Computed values

With r²SCAN, we obtain for OTa [Pm-3m, cubic] a shear modulus of 180 GPa and a Young's modulus of 446 GPa.
Calculations on TiW2Co [Fm-3m] with GGA-PBEsol yield a shear modulus of 79 GPa and a Young's modulus of 215 GPa.
Calculations on Br3RbSr [Pnma, orthorhombic] with r²SCAN yield a shear modulus of 7 GPa and a Young's modulus of 19 GPa.
Calculations on Nb3Mn3ZnSi2 [P-6] with r²SCAN yield a shear modulus of 92 GPa and a Young's modulus of 231 GPa.